{"compound": "FePd", "space_group": "R-3m, No. 166", "method": "PBEsol", "density of states N(E) averaged over approximately EF ± 0.2 eV [states/eV per atom]": 0.844, "Fermi velocity averaged over the Fermi surface [10⁵ m/s]": 3.901, "spin polarisation near the Fermi level [%]": -67.33, "maximum atom-resolved spin moment [μB]": 2.862, "observed": "FePd (P4/mmm): ordered moment = 2.9 μB (for Fe, neutron diffraction)"}
{"compound": "GaSn3", "space_group": "Fm-3m", "method": "WC", "density of states N(E) averaged over approximately EF ± 0.2 eV [states/eV per atom]": 0.676}
{"compound": "Ag2Cu3PdSn2", "space_group": "Pm", "method": "PBEsol", "density of states N(E) averaged over approximately EF ± 0.2 eV [states/eV per atom]": 0.294}
{"compound": "Co₂Pd", "space_group": "P4/mmm, No. 123", "system": "lattice fixed to that of Co₂Cu", "method": "TPSS", "density of states N(E) averaged over approximately EF ± 0.2 eV [states/eV per atom]": 1.291, "Fermi velocity averaged over the Fermi surface [10⁵ m/s]": 2.841, "spin polarisation near the Fermi level [%]": -78.55, "maximum atom-resolved spin moment [μB]": 1.859}
{"compound": "Au₂CuIn", "space_group": "P4/mmm, No. 123", "system": "biaxial ε∥ = +1%, (001) plane", "method": "PBE", "density of states N(E) averaged over approximately EF ± 0.2 eV [states/eV per atom]": 0.297, "Fermi velocity averaged over the Fermi surface [10⁵ m/s]": 11.38, "strain energy per atom [meV atom⁻¹]": 0.418, "average of the two in-plane principal stresses (tension taken as positive) [GPa]": 0.310}
{"compound": "TiGe", "space_group": "P6₃/mmc, No. 194", "system": "initial space group P63/mmc", "method": "r2SCAN", "density of states N(E) averaged over approximately EF ± 0.2 eV [states/eV per atom]": 0.252, "Fermi velocity averaged over the Fermi surface [10⁵ m/s]": 3.540}
{"compound": "Li2NiAs2", "space_group": "Cmcm", "method": "PBE", "density of states N(E) averaged over approximately EF ± 0.2 eV [states/eV per atom]": 0.257}
{"compound": "Pb2TiNbO6", "space_group": "P4/mmm", "method": "PW91", "remark": "doubtful: the k-mesh, or the interpolation on it, may be too coarse", "density of states N(E) averaged over approximately EF ± 0.2 eV [states/eV per atom]": 0.237}